LaYC4 in No. 65 | PET-OMat-S (machine-learned potential) | bulk modulus 101 GPa
alpha-quartz SiO2, at 4.5 GPa | PET-OMAD-S (machine-learned potential) | bulk modulus 54 GPa [observed: SiO2 (quartz, P3121) at ambient pressure: bulk modulus 36.6 GPa (isotropic polycrystalline average)]
MgSc2HfN4 in No. 10 | PET-OMAD-S (machine-learned potential) | bulk modulus 197 GPa
CaY2SnC in No. 123 | PET-MAD-S 1.6 (machine-learned potential) | bulk modulus 75 GPa
CuInGa4Se8 in P-42m | GGA-PBEsol | bulk modulus 43 GPa
Ta5NbCN2 in No. 156 | PET-OMat-S (machine-learned potential) | bulk modulus 242 GPa
InGa4PSb4 in No. 82 | PET-MAD-S 1.6 (machine-learned potential) | bulk modulus 50 GPa
Ti3NbAl4 in No. 5 | MACE-MPA-0 (machine-learned potential) | bulk modulus 130 GPa
Nb3Sb in Pm-3n, at 2 GPa | PET-OMAD-S (machine-learned potential) | bulk modulus 174 GPa
Y2AgHgGa4Al2 in No. 21 | PET-OMat-S (machine-learned potential) | bulk modulus 75 GPa
LaZn2GaAl in No. 44 | r2SCAN meta-GGA | bulk modulus 80 GPa
CdAlSiN3 in No. 4 | PET-MAD-S 1.6 (machine-learned potential) | bulk modulus 192 GPa